Simulation summary

ZnGeF4 (P2_1/c, no. 14)
functional: r²SCAN
density ρ: 3.83 g/cm³
formation energy with respect to competing phases: 86 meV atom⁻¹
E_coh: 3.81 eV per atom

LaAu2InO4 (Pbcn, no. 60)
functional: r²SCAN
density ρ: 8.72 g/cm³
formation energy with respect to competing phases: 116 meV atom⁻¹
E_coh: 4.79 eV per atom

In2GeO2 (P21)
functional: r²SCAN
density ρ: 5.37 g/cm³
E_coh: 3.99 eV per atom

NbMo3N4 (P6_3mc, no. 186)
functional: r²SCAN
density ρ: 8.86 g/cm³
formation energy with respect to competing phases: 75 meV atom⁻¹
E_coh: 5.98 eV per atom
electronic DOS g(E_F): 0.56 per eV per atom

MgPtMoO6 (P-1, no. 2)
functional: r²SCAN
density ρ: 6.93 g/cm³
formation energy with respect to competing phases: 122 meV atom⁻¹
E_coh: 5.09 eV per atom

Fe6TeO12 (R-3, no. 148)
functional: r²SCAN
density ρ: 4.90 g/cm³
formation energy with respect to competing phases: 85 meV atom⁻¹
E_coh: 4.87 eV per atom

YGaTiS5 (P-1, no. 2), treated as non-magnetic
functional: r²SCAN+rVV10
density ρ: 3.56 g/cm³
E_coh: 4.94 eV per atom

W4MnSi2 (I4/mcm, no. 140)
functional: r²SCAN
density ρ: 14.28 g/cm³
formation energy with respect to competing phases: 185 meV atom⁻¹
E_coh: 6.34 eV per atom
electronic DOS g(E_F): 0.49 per eV per atom

PdScTe3 (P-6m2), no spin
functional: r²SCAN+rVV10
density ρ: 6.59 g/cm³
E_coh: 4.07 eV per atom
electronic DOS g(E_F): 0.453 per eV per atom

MgZnNiPtS4 (Pmm2, no. 25)
functional: r²SCAN+rVV10
density ρ: 5.18 g/cm³
formation energy with respect to competing phases: 199 meV atom⁻¹
E_coh: 4.08 eV per atom

BaSc2Sn3 (P6/mmm, no. 191)
functional: r²SCAN
density ρ: 5.62 g/cm³
formation energy with respect to competing phases: 83 meV atom⁻¹
E_coh: 3.98 eV per atom
electronic DOS g(E_F): 0.48 per eV per atom

GeTcO4 (P2/c, no. 13)
functional: r²SCAN
density ρ: 6.48 g/cm³
formation energy with respect to competing phases: 42 meV atom⁻¹
E_coh: 5.28 eV per atom

Ta2WO7 (P2/c, no. 13)
functional: r²SCAN+rVV10
density ρ: 9.50 g/cm³
formation energy with respect to competing phases: 49 meV atom⁻¹
E_coh: 7.29 eV per atom

Bi3NbO3 (P-1), no spin
functional: r²SCAN+rVV10
density ρ: 8.28 g/cm³
E_coh: 4.79 eV per atom
electronic DOS g(E_F): 0.081 per eV per atom

Al2RuVO6 (R3, no. 146)
functional: r²SCAN+U
density ρ: 5.33 g/cm³
formation energy with respect to competing phases: 97 meV atom⁻¹

MnHfN2 (P2/c, no. 13)
functional: r²SCAN
density ρ: 9.46 g/cm³
E_coh: 6.08 eV per atom

YAl3Se6 (C2/c, no. 15)
functional: r²SCAN+rVV10
density ρ: 4.25 g/cm³
formation energy with respect to competing phases: 29 meV atom⁻¹
E_coh: 4.45 eV per atom

Nb5B3 (P6_3/mmc, no. 194)
functional: r²SCAN
density ρ: 7.22 g/cm³
formation energy with respect to competing phases: 272 meV atom⁻¹
E_coh: 6.74 eV per atom
electronic DOS g(E_F): 0.62 per eV per atom

BaCa2O3 (Pmma, no. 51)
functional: r²SCAN
density ρ: 4.47 g/cm³
E_coh: 5.43 eV per atom

FeGa2Te5 (Pmma, no. 51)
functional: r²SCAN+rVV10
density ρ: 5.90 g/cm³
formation energy with respect to competing phases: 68 meV atom⁻¹
E_coh: 3.15 eV per atom
electronic DOS g(E_F): 0.17 per eV per atom

Mg6FeRu3 (R32, no. 155)
functional: r²SCAN
density ρ: 5.08 g/cm³
formation energy with respect to competing phases: 54 meV atom⁻¹
E_coh: 3.43 eV per atom
electronic DOS g(E_F): 0.57 per eV per atom

Pd14Au8Hg20Cd19S14 (P-4m2)
functional: r²SCAN+rVV10
density ρ: 10.25 g/cm³
formation energy with respect to competing phases: 61 meV atom⁻¹
E_coh: 2.72 eV per atom
electronic DOS g(E_F): 0.21 per eV per atom

CF4 (C2/c, no. 15)
functional: r²SCAN+rVV10
density ρ: 2.47 g/cm³
formation energy with respect to competing phases: -1143 meV atom⁻¹
E_coh: 4.25 eV per atom

Y2ZrN2S2 (I4/mcm, no. 140)
functional: r²SCAN+rVV10
density ρ: 3.96 g/cm³
formation energy with respect to competing phases: 219 meV atom⁻¹
E_coh: 6.32 eV per atom